DFT results

Calculations on α-Pt<sub>2</sub>Si with r²SCAN yield a plasma energy of 7.4 eV, a root mean square Fermi speed of 1.17 ×10⁶ m/s, a coupling weighted logarithmic mean phonon energy of 12 meV, a coupling weighted root mean square phonon energy of 21 meV, a lambda times mean square phonon energy of 110 meV² and a phonon energy below which half of lambda lies of 9.6 meV.
Calculations on Sc2SiTe in R-3m with PBEsol + spin-orbit coupling yield a plasma energy of 2.9 eV, a root mean square Fermi speed of 0.58 ×10⁶ m/s, a states of both spins at Fermi level of 0.20 per eV per atom, an electron phonon coupling lambda of 0.13, a transport electron phonon coupling of 0.14 and a phonon energy below which half of the transport coupling lies of 26 meV.
With r²SCAN, we obtain for Ti3SiC in Cmcm a plasma energy of 3.9 eV, a root mean square Fermi speed of 0.35 ×10⁶ m/s, a states of both spins at Fermi level of 0.64 per eV per atom, an electron phonon coupling lambda of 0.39, a transport electron phonon coupling of 0.43 and a phonon energy below which half of the transport coupling lies of 30 meV.
With r²SCAN, we obtain for DyCoC<sub>2</sub> in No. 38 a plasma energy of 2.2 eV, a root mean square Fermi speed of 0.26 ×10⁶ m/s, a coupling weighted logarithmic mean phonon energy of 31 meV, a coupling weighted root mean square phonon energy of 46 meV, a lambda times mean square phonon energy of 520 meV² and a phonon energy below which half of lambda lies of 30 meV.
With PBEsol + spin-orbit coupling, we obtain for TaMoN in No. 129 a plasma energy of 5.5 eV, a root mean square Fermi speed of 0.80 ×10⁶ m/s, a states of both spins at Fermi level of 0.22 per eV per atom, an electron phonon coupling lambda of 0.38, a transport electron phonon coupling of 0.54 and a phonon energy below which half of the transport coupling lies of 18 meV.
With r²SCAN, we obtain for ThCr2Si2-type ScCo<sub>2</sub>Si<sub>2</sub> a plasma energy (a) of 3.5 eV and a plasma energy (c) of 5.1 eV.
Calculations on TaSi2 in I4/mmm with r²SCAN yield a plasma energy (a) of 6.2 eV and a plasma energy (c) of 5.0 eV. Experiment gives TaSi2 (P6222) a plasma energy of 2.6 eV (optical) and a plasma energy of 2.7 eV (optical).
With r²SCAN, we obtain for InNbS2 in P-6m2 a plasma energy of 3.1 eV, a root mean square Fermi speed of 0.43 ×10⁶ m/s, a states of both spins at Fermi level of 0.43 per eV per atom, an electron phonon coupling lambda of 0.70, a transport electron phonon coupling of 0.83 and a phonon energy below which half of the transport coupling lies of 7.7 meV.
Calculations on NiAs-type IrSb with PBEsol + spin-orbit coupling yield a plasma energy (a) of 6.2 eV and a plasma energy (c) of 6.1 eV.
Calculations on HfZnGaAl in No. 47 with r²SCAN yield a plasma energy (a) of 6.2 eV, a plasma energy (b) of 5.9 eV and a plasma energy (c) of 5.9 eV.
With r²SCAN, we obtain for PrNiGe<sub>2</sub> in No. 63 a plasma energy of 4.5 eV, a root mean square Fermi speed of 0.59 ×10⁶ m/s, a states of both spins at Fermi level of 0.42 per eV per atom, an electron phonon coupling lambda of 0.40, a transport electron phonon coupling of 0.41 and a phonon energy below which half of the transport coupling lies of 15 meV.
Calculations on Zr2Ni21B6 in Fm-3m with r²SCAN yield a plasma energy of 3.1 eV, a root mean square Fermi speed of 0.23 ×10⁶ m/s, a states of both spins at Fermi level of 0.70 per eV per atom, an electron phonon coupling lambda of 0.25, a transport electron phonon coupling of 0.25 and a phonon energy below which half of the transport coupling lies of 22 meV.